Calculated properties

compound, space group, case, theory, remark, result
Co2Ta, #227, "point defect Ni_Co, sublattice concentration 1/16", PBEsol, doubtful, net magnetic moment of the simulation cell (spin only) 3.378 μB
CdO3Sn, #12, "(100) surface plane, 17.4 Å thick film", optB88-vdW, -, valence band maximum below the vacuum level 6.90 eV